Simulation summary

When the reaction SiCl4(g) + H* → SiCl3* + HCl(g) (exchange with a surface group; the two bonds swap partners) at a surface Si atom on hydrogen-covered (111) surface of silicon (1.15 nm² supercell) is calculated with RPBE//r2SCAN+rVV10 (remark: not checked against measurements), the energy change on reactant adsorption (adsorbed minus separated) is 0.16 eV, the net energy change from isolated reactants to isolated products is 0.99 eV, the ΔE (separated reactants → adsorbed products, before desorption) is 1.05 eV and the volatile by-product desorption energy is -0.06 eV.
We ran RPBE//r2SCAN+rVV10 on the etch step (*CH2)2(*O)SiF + HF(g) → (*CH2)2SiF2 + *OH (HF breaking the Si-O back bond; CH2 in place of two of the site's O neighbours) on (101) surface of α-cristobalite SiO2 with a single-silanol density of 4.9 nm⁻² (1.63 nm² surface cell) (remark: not checked against measurements) and found that its energy change on adsorption of the intact reactant (negative if bound) is -0.36 eV and its energy change on forming the product from the separated reactants is 0.20 eV.